## SiHN(C(CH3)(NCH(CH3)2))(CH(CH3)2)* → iPr-amd* + SiH* on Co(0001), iPr-amd: N,N'-diisopropylacetamidinate
rev-vdW-DF2 results
remark: not checked against measurements
reaction energy relative to isolated adsorbed species, without coadsorbate interactions: -0.09 eV

## 180°-twisted PtSe2 bilayer with AbC AcB stacking, under +2% biaxial strain, stacking listed bottom to top, anions in uppercase
rev-vdW-DF2 results
remark: not checked against measurements
valence band edge referenced to the upper vacuum level: -5.227 eV
E_CBM − E_vac (top side): -4.821 eV

## SiH3N(C(CH3)(NCH3))(CH3) on Ru(10-15)
rev-vdW-DF2 results
remark: this method missed its lab check on binding energies
adsorption Gibbs free energy ΔG_ads(T, p) at T = 200 °C and p = 10 Pa, harmonic approximation: -3.11 eV
adsorption Gibbs free energy ΔG_ads(T, p) at T = 300 °C and p = 10 Pa, harmonic approximation: -2.77 eV
adsorption Gibbs free energy ΔG_ads(T, p) at T = 400 °C and p = 10 Pa, harmonic approximation: -2.42 eV

## monoclinic HfO2, H_i, defect charge -1, conc. 1E20 cm-3, w/o free-carrier scattering, directional avg.
HSE06 (partly with r²SCAN force constants) + T-matrix and Boltzmann transport results
remark: the same calculation in r2SCAN missed its lab check on dopants that give free carriers; the defect's scattering is probably a little low; the host's anharmonic force constants fit less well than usual
phononic thermal conductivity kph at 200 K: 17.2 W/m-K
phononic thermal conductivity kph at 400 K: 8.59 W/m-K
phononic thermal conductivity kph at 600 K: 5.94 W/m-K

## TiAl3 in I4/mmm, Ni diffusion via vacancies, occupying the Al lattice site, associated with a missing Al atom
optB86b-vdW on r²SCAN geometries results
remark: not checked against measurements; the host rearranges differently round the pair and the lone vacancy
vacancy–solute binding energy, positive for attraction: 0.35 eV

## an O vacancy near the interface of HfO2/SiO2 on Si0.75Ge0.25(001) strained to Si, 0.7 Å into the amorphous SiO2 from interface 1, the upper (001) face of Si0.75Ge0.25 against SiO2, total charge 0, reaction: Si-Si + H2 → Si-H + H-Si
RPBE + transition-state theory with a kT/h prefactor results
remark: one path at one site in one model; the reactants have a lower arrangement; not checked against measurements
decadic logarithm of the forward rate constant in 1/s, corrected for zero-point energy, at 125 °C: 0.0
decadic logarithm of the forward rate constant in 1/s, corrected for zero-point energy, at 400 °C: 5.5

## a-In-Ga-O (cation ratio In:Ga = 3:1), O atom (bonded to 4 In at 2.12 to 2.28 Å), quenched, defect-free, sample ID 3
HSE06 on r²SCAN geometries results
remark: such values missed their lab check; a learned potential made the glass
¹⁷O quadrupolar coupling constant C_Q: -2.01 MHz

## monoclinic ZrO2 in P21/c, Si on Zr's site, net spin 0 μB at charge 0 and 1 μB at charge -1, in a metastable form at charge -1
DFT-HSE06 results
remark: from an extrapolated curve; such barriers missed their lab check, and real ones can be far lower
classical electron capture barrier at charge 0 from the configuration coordinate diagram: 0.12 eV
Marcus activation energy for electron capture by the defect in charge state 0: 0.13 eV

## amorphous InGaZnO4, Ga atom (bonded to 4 O at 1.83 to 1.89 Å), quenched, defect-free, sample ID 6
LAK on r²SCAN geometries results
remark: such values missed their lab check; a learned potential made the glass
C_Q(⁷¹Ga): 15.8 MHz

## CH3N(CH3)CH2CN(CH3)CH3 adsorbed on the Ni(111) surface
rev-vdW-DF2 results
net Bader charge of the adsorbate: -0.25 e
ΔΦ (after minus before adsorption) at one adsorbate per 0.85 nm²: -1.90 eV
harmonic ν_max of the adsorbate: 3004 cm^-1

## 4H-SiC, H_i–B_C complex, 4H structure, charge state 0, at the carbon site coordinated by 4 silicon atoms at 1.89 Å
DFT-r2SCAN results
Bader charge of one C atom 3.6 Å from the defect center: -2.72 e
Bader charge of one Si atom 4.9 Å from the defect center: 2.73 e

## BHF* dissociation to BF* + H* at the (321) surface of molybdenum
rev-vdW-DF2 results
remark: this method missed its lab check
activation energy from the adsorbed reactant: 0.13 eV